* SO$_{2}$ on the 2×1 reconstructed Si(100) surface terminated by one H per dimer atom, not dissociated, surface concentration 0.85E14 cm-2: r²SCAN+rVV10 (remark: at best metastable, as a reacted form is lower in r2SCAN+rVV10) shortest nonbonded distance from S of the adsorbed species to H of the substrate surface 2.50 Å, largest change in S-O bond length on adsorption 0.007 Å
* SOCl2 adsorbed on Si0.5Ge0.5(100)-(2×1), with one H on each dimer atom, coverage 0.82 per nm², intact: r²SCAN+rVV10 (remark: one random arrangement of the alloy; at best metastable, as a reacted form is lower in r2SCAN+rVV10) shortest nonbonded distance from S of the adsorbed species to H of the substrate surface 2.78 Å, largest change in S-O bond length on adsorption 0.005 Å, largest change in S-Cl bond length on adsorption 0.004 Å